Computed values

1. a bilayer of α-In2Se3 (fourfold side up) on α-In2Se3 (fourfold side down) midway between AbBcA BaCcB and AbBcA CbAaC stacking, at -4% biaxial strain, sites lettered from the bottom, anions in capitals: r2SCAN+rVV10 (remark: not checked against measurements; a layer's own planes slip at some shifts, so it may keep its form only by symmetry) total energy minus that of the AbBcA BaCcB-stacked structure 16.69 meV per unit cell, vertical distance between the nearest atomic planes of adjacent layers 3.264 angstrom